First-principles data

Calculations on WGeSi [#8] (+1.6% uniaxial strain along [001]) with PET-OMat-S (machine-learned potential) yield a volume of 14.7 Å³/atom.